GFN1-xTB (tight binding) run on orthorhombic Co₃PdSi₈ in Cmmm, no. 65 finished: lowest optical phonon at the zone centre (negative if imaginary) = -50.93 cm⁻¹
GGA-PBE run on cubic MgCu₂ in Fd-3m, no. 227 finished: lowest optical phonon at the zone centre (negative if imaginary) = 102.4 cm⁻¹
PET-OMAD-S (machine-learned potential) run on PbGe2C in P-6m2 finished: lowest optical phonon at the zone centre (negative if imaginary) = 33.58 cm⁻¹
GGA-PBE run on tetragonal LiNiO₂ (lithium nickel oxide) in P4/mmm, no. 123 finished: lowest optical phonon at the zone centre (negative if imaginary) = 156.9 cm⁻¹
SevenNet-0 (machine-learned potential) run on trigonal LaLuAl₂O₆ in P-3m1, no. 164 finished: lowest optical phonon at the zone centre (negative if imaginary) = 85.01 cm⁻¹
PET-OMAD-S (machine-learned potential) run on AlZrCN in P4/mmm, -1.5% biaxial strain in the (001) plane finished: lowest optical phonon at the zone centre (negative if imaginary) = 44.77 cm⁻¹
GGA-PBEsol run on tetragonal TaWC₂ in P4/mmm, no. 123 finished: lowest optical phonon at the zone centre (negative if imaginary) = 115.9 cm⁻¹
GGA-PBEsol run on delta′-niobium nitride, (0001) plane strained biaxially by +1.6%, remaining dimensions unchanged finished: lowest optical phonon at the zone centre (negative if imaginary) = 159.0 cm⁻¹
GGA-PBEsol run on SnO (tin monoxide), two-dimensional (2D) nanosheet, in-plane strain: +2%, biaxial finished: lowest optical phonon at the zone centre (negative if imaginary) = 103.3 cm⁻¹
vdW-DF-cx run on hexagonal Ru (ruthenium) in P6₃/mmc, no. 194 finished: lowest optical phonon at the zone centre (negative if imaginary) = 110.2 cm⁻¹
GGA-PBEsol run on magnesium scandium sulfide thiospinel finished: lowest optical phonon at the zone centre (negative if imaginary) = 86.62 cm⁻¹
PET-OMat-S (machine-learned potential) run on tetragonal In₂GaP₃ in I-4m2, no. 119 finished: lowest optical phonon at the zone centre (negative if imaginary) = 65.01 cm⁻¹